First-principles data

We ran HSE06 on a Hf atom (bonded to 7 O at 1.99 to 2.30 Å; 1.3 Å into the amorphous HfO2 from the SiO2/HfO2 interface nearest the channel's lower face) in a stack of La-doped HfO2/SiO2 gate stack on Si(001) (remark: one small model of the interface) and found that its ground-state IAO charge of Hf is 1.62 e.